DFT results

crystal; symmetry; case; functional; QTAIM atomic charge of Ge in the ground state [e]; Ge Bader charge variation ΔQ with respect to the perfect lattice [e]
diamond-cubic Ge; Fd-3m; Pt on Ge's site, at the measured lattice, charge -2, atom: Ge with 1 Pt at 2.36 Å and 3 Ge at 2.42 to 2.49 Å, 2.4 Å from the defect; r2SCAN meta-GGA; 0.28; 0.28